First-principles data

Q: What does WC give for zinc-blende ZnSe (starting from the zincblende phase) (remark: doubtful: it includes the strain energy of another functional's geometry)?
A: The E − E_rocksalt is -259.1 meV per atom.

Task: estimate the PET-OMAD-S (machine-learned potential) result for tetragonal BiTe [P4/mmm, tetragonal].
Answer: E − E_rocksalt 13.39 meV per atom

Task: estimate the MS-PBEl result for hexagonal HgO [P63mc, hexagonal].
Answer: E − E_rocksalt -60.67 meV per atom

Task: estimate the PBEsol result for cubic KAt [F-43m, cubic].
Answer: E − E_rocksalt 121.0 meV per atom